Calculated properties

formula	symmetry	method	unit-cell edge length a [Å]	cell length c [Å]	calculated density [g/cm³]	mean nearest-neighbour distance [Å]
Fe<sub>2</sub>PBr	R-3m, #166	DFT (PBEsol)	3.424	17.23	6.336	2.330